DFT results

Crystal & System & Method & Remark & Ligand uptake energy (negative = exothermic) [eV] \\
\hline
GaN(0001) with F at three quarters of a monolayer relative to the top Ga layer & reaction Ga* + F* + SiI4(g) → GaI* + SiFI3(g) at a top Ga atom (originally bonded to 3 N and 3 F), cell area 1.40 nm² & rev-vdW-DF2//r²SCAN+rVV10 & not checked against measurements; the polar slab has an unscreened field & -1.38 \\
ZrF4 (amorphous) & reaction Zr(acac)2* + F* + Hacac(g) → Zr(acac)3* + HF(g) at a top Zr atom (originally bonded to 6 F), cell area 1.39 nm² & HSE06-D3(BJ)//r²SCAN+rVV10 & not checked against measurements; a state may be metastable; crowded by its periodic images; one site of one small amorphous model & 0.75 \\